RuWO5 [Amm2], +2.25% shear strain between [010] and [001]
functional: MACE-MPA-0 (machine-learned potential)
E$_{strain}$: 0.437 meV/atom
shearing stress: 0.439 GPa